First-principles data

GGA-PBEsol run on MgSnZn8O10 (P-4, No. 81) finished: energy relative to the composition-weighted average of MgZn4O5 and SnZn4O5 in their I-4 forms = 0.740 meV per atom